Simulation summary

bare W(110), reaction triazole → C2H2N3* + H* (by N-H scission; triazole = 1,2,4-triazole), 1.13 nm² cell
functional: RPBE//r2SCAN+rVV10
remark: not checked against measurements
reaction energy (from the separated reactants to the adsorbed products, with the surface annealed): -1.15 eV

aluminum antimonide AlSb [F-43m], hexagonal stacking inclusion, four layers thick, on (111), both interfaces combined
functional: LDA on r2SCAN geometries
step in an electron's potential energy across the fault (going towards the cation face): 0.014 eV

H⁻ formation from gas-phase C4H2⁻ by neutral loss of CHCCC, parent molecule: butadiyne
functional: ωB97M-V//ωB97X-D3(BJ)
remark: not checked against measurements; the ion is at best metastable
dissociation energy at 0 K: 4.41 eV

polar orthorhombic (Pca21) ZrO2 with La on 6.25% of the cation sites and Nb on 6.25% of the cation sites, stress-free, one quasi-random Zr28La2Nb2O64 cell, uniform polarization reversal with the polar and spacer layers swapping roles
functional: HSE06 on r2SCAN+rVV10 geometries
remark: not checked against measurements
switching barrier: 24.0 meV per formula unit

(3-aminopropyl)triethoxysilane adsorbed on amorphous SiO2 with 2.1 OSiMe3 and 2.1 OH per nm², coverage 0.69 per nm², intact
functional: r2SCAN+rVV10
remark: not checked against measurements; distant slab atoms move, so it may depend on the cell's size; one small patch, and a learned potential made the glass; the surface is metastable, as it has a lower form
adsorption energy (negative if bound): -1.29 eV

gaseous Sb(SH)2, name: bis(sulfanyl)antimony
functional: ωB97M-V//ωB97X-D3(BJ)
remark: not checked against measurements
vertical ionization energy: 7.48 eV
adiabatic ionization energy: 7.33 eV
vertical electron affinity: 1.24 eV
adiabatic electron affinity: 1.85 eV
anion vertical detachment energy: 2.01 eV

solid V(thd)2O, molecular crystal, space group P21, 2 formula units per primitive cell, an ordered model of a disordered crystal
functional: rev-vdW-DF2
density: 1.209 g/cm³
lattice constant along the unique axis: 10.762 Å

a-Si3N4 surface bearing 4.3 NH2 groups and 4.3 NH groups per nm², reaction N-H* + MoO2Cl2 → N-MoO2Cl* + HCl at a full inhibitor layer of benzenethiol (bound by PhSH + NH2* → C6H5S* + NH3; 3.4 per nm²), less one molecule per cell,, 1.16 nm² supercell, gas pressure 10 Pa
functional: transition-state theory on optB88-vdW//r2SCAN+rVV10
remark: not checked against measurements; its edge-sharing tetrahedra may be unusually reactive; one patch of a glass that a learned potential made; the slab has a lower form; with estimated vibrations
Arrhenius activation energy of the reaction from the adsorbed state (400 °C): 1.32 eV
log10 of the rate constant of the reaction from the adsorbed state in s⁻¹ (400 °C): 3.3
log10 of the reaction probability per collision (400 °C): -5.7